DFT-HSE06 run on CuMnBiSe3 (P21/m, No. 11), (010) slab, thickness t = 5.9 Å (remark: not the ground state; doubtful: it includes the strain energy of another functional's geometry) finished: surface energy = 0.54 J/m²
WC run on CuP4 (P21/c), (010) surface, 7.3 Å film (remark: doubtful: it includes the strain energy of another functional's geometry) finished: surface energy = 0.77 J/m²
PET-OMat-S (machine-learned potential) run on Cs2PuO2Cl4 (C2/m, No. 12), (001) slab, thickness t = 17.7 Å finished: surface energy = 0.04 J/m²
r²SCAN+SOC run on Ca2PdAu (P21/m, No. 11), (010) slab, thickness t = 8.9 Å (remark: doubtful: it includes the strain energy of another functional's geometry) finished: surface energy = 0.89 J/m²
DFT-PBEsol run on Ni5Ge (Cmme, No. 67), (110) slab, thickness t = 4.0 Å finished: surface energy = 1.98 J/m²
DFT-r2SCAN run on Sc4CSn2 (I4/mmm), (001) surface, 14.8 Å film finished: surface energy = 0.66 J/m²
DFT-PBEsol run on FePt2 (I41/amd, No. 141), (001) slab, thickness t = 5.7 Å finished: surface energy = 2.63 J/m²
DFT-PBEsol run on SrIrGaO6 (P312, No. 149), (11-20) slab, thickness t = 7.7 Å finished: surface energy = 0.77 J/m²
SevenNet-0 (machine-learned potential) run on IrCoCuAl (F-43m, No. 216), (110) slab, thickness t = 4.1 Å finished: surface energy = 1.76 J/m²
DFT-PBEsol run on CdHg2Zn2Se5 (Imm2), (100) surface, 6.2 Å film finished: surface energy = 0.33 J/m²
DFT-PBEsol run on Sc4Pd2CuIn (R-3m), (10-10) surface, 4.1 Å film finished: surface energy = 1.45 J/m²
DFT-PBEsol run on Ca6Sn2O (Fm-3m, No. 225), (111) slab, thickness t = 11.2 Å finished: surface energy = 0.90 J/m²